PBE0-D3(BJ)//ωB97X-D3(BJ) gives the gas-phase dissociation ZnEt2 → ZnEt + C2H5 (remark: not checked against measurements) a bond dissociation energy D_0 of 2.66 eV.